Calculated properties

At the r2SCAN level, TaRhIrPt (Pmmm) shows an imaginary part of the dielectric constant due to interband transitions at 3 eV of 35 and an imaginary part of the dielectric constant due to interband transitions at 5 eV of 11. According to r²SCAN+U, Sr3Mn2ScO9 (P-3m1) has an imaginary part of the dielectric constant due to interband transitions at 3 eV of 3.9 and an imaginary part of the dielectric constant due to interband transitions at 5 eV of 2.9. At the r2SCAN level, hexagonal ordered Hf₀.₅Zr₀.₅Pt₃ (P6₃/mmc) shows an imaginary part of the dielectric constant due to interband transitions at 0.5 eV of 12, an imaginary part of the dielectric constant due to interband transitions at 0.75 eV of 18, an imaginary part of the dielectric constant due to interband transitions at 1 eV of 21, an imaginary part of the dielectric constant due to interband transitions at 1.25 eV of 27, an imaginary part of the dielectric constant due to interband transitions at 1.5 eV of 31 and an imaginary part of the dielectric constant due to interband transitions at 2 eV of 30. According to r2SCAN, Pd2InSi (Pmmn) has an imaginary part of the dielectric constant due to interband transitions at 0.5 eV of 36, an imaginary part of the dielectric constant due to interband transitions at 0.75 eV of 32, an imaginary part of the dielectric constant due to interband transitions at 1 eV of 31, an imaginary part of the dielectric constant due to interband transitions at 1.25 eV of 28, an imaginary part of the dielectric constant due to interband transitions at 1.5 eV of 20 and an imaginary part of the dielectric constant due to interband transitions at 2 eV of 16. At the r2SCAN level, Ti3CBi (Cmcm) shows an imaginary part of the dielectric constant due to interband transitions at 0.5 eV of 66, an imaginary part of the dielectric constant due to interband transitions at 0.75 eV of 39, an imaginary part of the dielectric constant due to interband transitions at 1 eV of 29, an imaginary part of the dielectric constant due to interband transitions at 1.25 eV of 25, an imaginary part of the dielectric constant due to interband transitions at 1.5 eV of 21 and an imaginary part of the dielectric constant due to interband transitions at 2 eV of 16. At the r²SCAN+rVV10 level, orthorhombic barium palladium tin antimonide BaPdSnSb (Cmcm) shows an imaginary part of the dielectric constant due to interband transitions at 0.5 eV of 40, an imaginary part of the dielectric constant due to interband transitions at 0.75 eV of 34, an imaginary part of the dielectric constant due to interband transitions at 1 eV of 31, an imaginary part of the dielectric constant due to interband transitions at 1.25 eV of 18, an imaginary part of the dielectric constant due to interband transitions at 1.5 eV of 16 and an imaginary part of the dielectric constant due to interband transitions at 2 eV of 17. According to r2SCAN, tetragonal Cu₂AgSbS₄ (I4̄2m) has an imaginary part of the dielectric constant due to interband transitions at 0.5 eV of 4.4, an imaginary part of the dielectric constant due to interband transitions at 0.75 eV of 5.9, an imaginary part of the dielectric constant due to interband transitions at 1 eV of 11, an imaginary part of the dielectric constant due to interband transitions at 1.25 eV of 11, an imaginary part of the dielectric constant due to interband transitions at 1.5 eV of 5.7 and an imaginary part of the dielectric constant due to interband transitions at 2 eV of 4.9. According to r2SCAN, cubic Sc-Co-Ni-Zn compound ScCoNiZn (F4̄3m) has an imaginary part of the dielectric constant due to interband transitions at 0.5 eV of 67, an imaginary part of the dielectric constant due to interband transitions at 0.75 eV of 40, an imaginary part of the dielectric constant due to interband transitions at 1 eV of 34, an imaginary part of the dielectric constant due to interband transitions at 1.25 eV of 32, an imaginary part of the dielectric constant due to interband transitions at 1.5 eV of 27 and an imaginary part of the dielectric constant due to interband transitions at 2 eV of 22. At the r2SCAN level, Nb2Rh9Ga (P4/mmm) shows an imaginary part of the dielectric constant due to interband transitions at 0.5 eV of 68, an imaginary part of the dielectric constant due to interband transitions at 0.75 eV of 51, an imaginary part of the dielectric constant due to interband transitions at 1 eV of 54, an imaginary part of the dielectric constant due to interband transitions at 1.25 eV of 50, an imaginary part of the dielectric constant due to interband transitions at 1.5 eV of 44 and an imaginary part of the dielectric constant due to interband transitions at 2 eV of 39. At the r2SCAN level, Mg2ZnIn8 (P4/mmm) shows an imaginary part of the dielectric constant due to interband transitions at 0.5 eV of 164, an imaginary part of the dielectric constant due to interband transitions at 0.75 eV of 104, an imaginary part of the dielectric constant due to interband transitions at 1 eV of 60, an imaginary part of the dielectric constant due to interband transitions at 1.25 eV of 55, an imaginary part of the dielectric constant due to interband transitions at 1.5 eV of 39 and an imaginary part of the dielectric constant due to interband transitions at 2 eV of 16. At the r2SCAN level, tetragonal calcium scandium rhodium arsenide Ca₂ScRh₄As₃ (P4̄m2) shows an imaginary part of the dielectric constant due to interband transitions at 0.5 eV of 49, an imaginary part of the dielectric constant due to interband transitions at 0.75 eV of 51, an imaginary part of the dielectric constant due to interband transitions at 1 eV of 26, an imaginary part of the dielectric constant due to interband transitions at 1.25 eV of 20, an imaginary part of the dielectric constant due to interband transitions at 1.5 eV of 13 and an imaginary part of the dielectric constant due to interband transitions at 2 eV of 16. At the r2SCAN level, monoclinic tantalum nickel silicide Ta₂NiSi₂ (C2/m) shows an imaginary part of the dielectric constant due to interband transitions at 0.5 eV of 65, an imaginary part of the dielectric constant due to interband transitions at 0.75 eV of 46, an imaginary part of the dielectric constant due to interband transitions at 1 eV of 38, an imaginary part of the dielectric constant due to interband transitions at 1.25 eV of 31, an imaginary part of the dielectric constant due to interband transitions at 1.5 eV of 25 and an imaginary part of the dielectric constant due to interband transitions at 2 eV of 19. At the r2SCAN level, LaAu4In2 (I4/mmm) shows an imaginary part of the dielectric constant due to interband transitions at 3 eV of 11 and an imaginary part of the dielectric constant due to interband transitions at 5 eV of 5.0. According to r2SCAN, rhombohedral titanium cobalt silicide Ti₂Co₃Si₂ (R3m) has an imaginary part of the dielectric constant due to interband transitions at 0.5 eV of 2.8, an imaginary part of the dielectric constant due to interband transitions at 0.75 eV of 7.0, an imaginary part of the dielectric constant due to interband transitions at 1 eV of 18, an imaginary part of the dielectric constant due to interband transitions at 1.25 eV of 13, an imaginary part of the dielectric constant due to interband transitions at 1.5 eV of 11 and an imaginary part of the dielectric constant due to interband transitions at 2 eV of 20. According to r2SCAN, tetragonal yttrium germanide YGe (I4₁/amd) has an imaginary part of the dielectric constant due to interband transitions at 0.5 eV of 44, an imaginary part of the dielectric constant due to interband transitions at 0.75 eV of 21, an imaginary part of the dielectric constant due to interband transitions at 1 eV of 20, an imaginary part of the dielectric constant due to interband transitions at 1.25 eV of 20, an imaginary part of the dielectric constant due to interband transitions at 1.5 eV of 15 and an imaginary part of the dielectric constant due to interband transitions at 2 eV of 16. According to r2SCAN, cubic silver nickel telluride AgNiTe (F4̄3m) has an imaginary part of the dielectric constant due to interband transitions at 3 eV of 11 and an imaginary part of the dielectric constant due to interband transitions at 5 eV of 15. According to r2SCAN, tetragonal Y-Sc-Pd compound Y₂ScPd₂ (P4/mbm) has an imaginary part of the dielectric constant due to interband transitions at 3 eV of 7.8 and an imaginary part of the dielectric constant due to interband transitions at 5 eV of 5.2. At the r2SCAN level, orthorhombic La-Pt-Ga compound LaPtGa₂ (Cmcm) shows an imaginary part of the dielectric constant due to interband transitions at 0.5 eV of 69, an imaginary part of the dielectric constant due to interband transitions at 0.75 eV of 51, an imaginary part of the dielectric constant due to interband transitions at 1 eV of 35, an imaginary part of the dielectric constant due to interband transitions at 1.25 eV of 31, an imaginary part of the dielectric constant due to interband transitions at 1.5 eV of 21 and an imaginary part of the dielectric constant due to interband transitions at 2 eV of 12. According to r2SCAN, hexagonal Y-Ni-Sn compound YNiSn (P6̄2m) has an imaginary part of the dielectric constant due to interband transitions at 3 eV of 19 and an imaginary part of the dielectric constant due to interband transitions at 5 eV of 8.0. At the r2SCAN level, hexagonal tantalum chromium silicide Ta₂Cr₃Si (P6₃/mmc) shows an imaginary part of the dielectric constant due to interband transitions at 3 eV of 21 and an imaginary part of the dielectric constant due to interband transitions at 5 eV of 11. At the r²SCAN+rVV10 level, orthorhombic Ba-Ca-Pt compound BaCa₃Pt (Pmn2₁) shows an imaginary part of the dielectric constant due to interband transitions at 0.5 eV of 61, an imaginary part of the dielectric constant due to interband transitions at 0.75 eV of 43, an imaginary part of the dielectric constant due to interband transitions at 1 eV of 30, an imaginary part of the dielectric constant due to interband transitions at 1.25 eV of 22, an imaginary part of the dielectric constant due to interband transitions at 1.5 eV of 16 and an imaginary part of the dielectric constant due to interband transitions at 2 eV of 7.6. At the r2SCAN level, monoclinic barium nickel copper silicide Ba₂Ni₄CuSi₄ (C2/m) shows an imaginary part of the dielectric constant due to interband transitions at 3 eV of 7.9 and an imaginary part of the dielectric constant due to interband transitions at 5 eV of 6.7. At the r2SCAN level, tetragonal lanthanum nickel silver carbide La₂NiAgC (P4/mmm) shows an imaginary part of the dielectric constant due to interband transitions at 0.5 eV of 33, an imaginary part of the dielectric constant due to interband transitions at 0.75 eV of 27, an imaginary part of the dielectric constant due to interband transitions at 1 eV of 23, an imaginary part of the dielectric constant due to interband transitions at 1.25 eV of 20, an imaginary part of the dielectric constant due to interband transitions at 1.5 eV of 18 and an imaginary part of the dielectric constant due to interband transitions at 2 eV of 14. At the r²SCAN+rVV10 level, LaYTeS (R3m) shows an imaginary part of the dielectric constant due to interband transitions at 0.5 eV of 59, an imaginary part of the dielectric constant due to interband transitions at 0.75 eV of 37, an imaginary part of the dielectric constant due to interband transitions at 1 eV of 24, an imaginary part of the dielectric constant due to interband transitions at 1.25 eV of 18, an imaginary part of the dielectric constant due to interband transitions at 1.5 eV of 16 and an imaginary part of the dielectric constant due to interband transitions at 2 eV of 5.8. According to r2SCAN, orthorhombic molybdenum boride Mo₂B₃ (Cmcm) has an imaginary part of the dielectric constant due to interband transitions at 0.5 eV of 122, an imaginary part of the dielectric constant due to interband transitions at 0.75 eV of 64, an imaginary part of the dielectric constant due to interband transitions at 1 eV of 52, an imaginary part of the dielectric constant due to interband transitions at 1.25 eV of 52, an imaginary part of the dielectric constant due to interband transitions at 1.5 eV of 37 and an imaginary part of the dielectric constant due to interband transitions at 2 eV of 22. At the r2SCAN level, monoclinic Y-Ag-Al compound Y₃Ag₄Al₂ (C2/m) shows an imaginary part of the dielectric constant due to interband transitions at 0.5 eV of 73, an imaginary part of the dielectric constant due to interband transitions at 0.75 eV of 55, an imaginary part of the dielectric constant due to interband transitions at 1 eV of 39, an imaginary part of the dielectric constant due to interband transitions at 1.25 eV of 29, an imaginary part of the dielectric constant due to interband transitions at 1.5 eV of 19 and an imaginary part of the dielectric constant due to interband transitions at 2 eV of 10. According to r²SCAN+rVV10, monoclinic copper rhodium telluride CuRhTe₄ (P2/m) has an imaginary part of the dielectric constant due to interband transitions at 0.5 eV of 16, an imaginary part of the dielectric constant due to interband transitions at 0.75 eV of 34, an imaginary part of the dielectric constant due to interband transitions at 1 eV of 32, an imaginary part of the dielectric constant due to interband transitions at 1.25 eV of 27, an imaginary part of the dielectric constant due to interband transitions at 1.5 eV of 25 and an imaginary part of the dielectric constant due to interband transitions at 2 eV of 25. According to r2SCAN, TiRhIrAl (F-43m) has an imaginary part of the dielectric constant due to interband transitions at 3 eV of 17 and an imaginary part of the dielectric constant due to interband transitions at 5 eV of 11. According to r2SCAN, tetragonal Ag-Au compound Ag₅Au (P4/mmm) has an imaginary part of the dielectric constant due to interband transitions at 0.5 eV of 33, an imaginary part of the dielectric constant due to interband transitions at 0.75 eV of 7.4, an imaginary part of the dielectric constant due to interband transitions at 1 eV of 3.2, an imaginary part of the dielectric constant due to interband transitions at 1.25 eV of 1.6, an imaginary part of the dielectric constant due to interband transitions at 1.5 eV of 0.93 and an imaginary part of the dielectric constant due to interband transitions at 2 eV of 0.40. At the r2SCAN level, orthorhombic hafnium niobium arsenide HfNbAs (Pnma) shows an imaginary part of the dielectric constant due to interband transitions at 0.5 eV of 62, an imaginary part of the dielectric constant due to interband transitions at 0.75 eV of 40, an imaginary part of the dielectric constant due to interband transitions at 1 eV of 30, an imaginary part of the dielectric constant due to interband transitions at 1.25 eV of 26, an imaginary part of the dielectric constant due to interband transitions at 1.5 eV of 23 and an imaginary part of the dielectric constant due to interband transitions at 2 eV of 23. According to r2SCAN, tetragonal La-Mg-Zn compound La₅Mg₄Zn₄ (I4/m) has an imaginary part of the dielectric constant due to interband transitions at 3 eV of 9.1 and an imaginary part of the dielectric constant due to interband transitions at 5 eV of 4.5. According to r2SCAN, orthorhombic niobium cobalt boride NbCoB₂ (Pnma) has an imaginary part of the dielectric constant due to interband transitions at 0.5 eV of 66, an imaginary part of the dielectric constant due to interband transitions at 0.75 eV of 54, an imaginary part of the dielectric constant due to interband transitions at 1 eV of 42, an imaginary part of the dielectric constant due to interband transitions at 1.25 eV of 37, an imaginary part of the dielectric constant due to interband transitions at 1.5 eV of 27 and an imaginary part of the dielectric constant due to interband transitions at 2 eV of 21.